First-principles data

Formula & Symmetry & Case & Functional & Remark & Result \\
\hline
AlGaSe3 & Cc & - & r2SCAN & - & harmonic mean of the directional hole effective masses 0.549 m₀; energy relative to the composition-weighted average of Ga$_{2}$Se$_{3}$ and Al$_{2}$Se$_{3}$ in their I41md forms 2.489 meV/atom \\
YCu$_{2}$O$_{4}$ & C2/c & phosphorus substituting for oxygen, 1/16 substitution & PBEsol & doubtful: it relaxed to a cell whose proportions differ from the given one's by over 8% & DOS within ~0.4 eV of E$_{F}$ 0.339 states/eV per atom; degree of spin polarisation around E$_{F}$ 11.60 %; net μ$_{spin}$ per cell 2.569 μB; maximum spin magnetic moment on a single atom 0.454 μB \\
Cd$_{6}$SSe$_{2}$Te$_{3}$ & Pmm2 & neutral copper interstitial, relative to the pure elements, supercell of 24 atoms & LDA & doubtful: it includes the strain energy of another functional's geometry & E$_{form}$ 1.51 eV \\
PdNi$_{2}$Ge$_{2}$Si & P4mm & - & PBEsol+DMFT & - & highest long-lived on-site d-electron moment in the paramagnetic (PM) phase 0.037 μB; maximum short-time (τ = 0) d-shell moment 0.977 μB; quasiparticle mass enhancement 1.156 \\
Sr$_{2}$Ir$_{4}$InGe$_{3}$ & C222 & copper substituting for germanium (4-fold site), 1/9 substitution & r2SCAN+D3(BJ)-ATM+SOC & - & substitution energy E$_{sub}$ 0.95 eV \\
Ta$_{5}$GaSi$_{2}$ & Fmmm & cadmium substituting for gallium, 1/4 substitution & PBEsol & - & DOS within ~0.4 eV of E$_{F}$ 0.321 states/eV per atom \\
ZnSe & R3m & neutral zinc vacancy (site 2 of 4), 32-atom supercell & PBEsol & doubtful & net μ$_{spin}$ per cell 0.138 μB; maximum spin magnetic moment on a single atom 0.017 μB \\
Nb5Pd4Au & P4/mmm & (110) surface, 5.9 Å film & PBEsol & - & surface formation energy 2.30 J/m² \\
BaPt$_{2}$Sb$_{2}$ & C2/m & neutral antimony vacancy (4-fold site), 40-atom supercell & rev-vdW-DF2 & - & DOS within ~0.4 eV of E$_{F}$ 0.486 states/eV per atom \\
MnTiF6 & Fm-3m & neutral He interstitial, 32-atom cell & HSE06 & - & calculated largest spacing between adjacent energy levels near the Fermi level 3.628 eV; calculated E$_{LUMO}$ − E$_{HOMO}$ 3.628 eV; net μ$_{spin}$ per cell 20 μB; maximum spin magnetic moment on a single atom 4.648 μB \\
Y3AgZn2 & P4/mmm & (101) surface, 6.7 Å film & HSE06 & - & DOS within ~0.2 eV of E$_{F}$ 0.837 states/eV per atom \\
CrMnAs & P4/nmm & Zn substituting for Mn, 1 in 8 & PBEsol & - & DOS within ~0.4 eV of E$_{F}$ 0.856 states/eV per atom; degree of spin polarisation around E$_{F}$ -1.11 %; net μ$_{spin}$ per cell 1.856 μB; maximum spin magnetic moment on a single atom 2.801 μB \\
RhNiCuZn & F-43m & - & HSE06 & doubtful: it includes the strain energy of another functional's geometry & formation enthalpy -0.12 eV per atom \\
SrCuSi$_{3}$ & I4mm & neutral silicon vacancy (4-fold site), 25-atom supercell & PBEsol & - & DOS within ~0.4 eV of E$_{F}$ 0.283 states/eV per atom \\
KRhSe$_{2}$(11$\bar{2}$0) surface & R3m & film thickness 9.6 Å & r2SCAN & - & mean nearest-neighbour (NN) spacing 2.621 Å; slab thickness between the outermost nuclei 8.843 Å; minimum interatomic distance 2.363 Å \\
N$_{2}$S$_{3}$Cl$_{2}$ & P2$_{1}$ & atomically thin sheet, 2 monolayers & HSE06+D3 & doubtful & E$_{vac}$ − E$_{CBM}$ 4.11 eV \\